Calculated properties

* Bi$_3$SbS$_6$ (R$\bar{3}$m), temperature: 900, bands: hse06: Boltzmann transport at a constant relaxation time (r²SCAN's bands fitted to HSE06's, without spin-orbit coupling) Seebeck coefficient without doping at 900 K -494 μV/K
* Mn$_2$MgLiGeAs (P4mm), double counting: following, bands: r2scan, kelvin: 600, wavelength: 5000: r²SCAN+DMFT at 600 K with no U on the anions, paramagnetic, from the conductivity under 0.5 eV plasma energy of the conductivity under 0.5 eV by DMFT 1.69 eV